At the DFT-r2SCAN level, orthorhombic ZnLa3Ge3 (Imm2) shows a volume per atom of 25.5 Å³/atom.
According to DFT-r2SCAN, cubic RuTi3 (Fm-3m) has a volume per atom of 15.7 Å³/atom.
At the r²SCAN+U level, monoclinic V4MnNiO12 (C2) shows a volume per atom of 13.6 Å³/atom.
At the DFT-r2SCAN level, tetragonal Sn5Ni5Nb4 (I-4) shows a volume per atom of 18.6 Å³/atom.
At the DFT-r2SCAN level, orthorhombic In3Mg2Y (Cmmm) shows a volume per atom of 23.5 Å³/atom.
At the DFT-r2SCAN level, LaPtGa3 (I4mm) shows a volume per atom of 20.1 Å³/atom.
According to DFT-r2SCAN, monoclinic CuP2O6 (C2/c) has a volume per atom of 11.3 Å³/atom.
According to DFT-HSE06, monoclinic SiTeS (C2/m) has a volume per atom of 38.3 Å³/atom.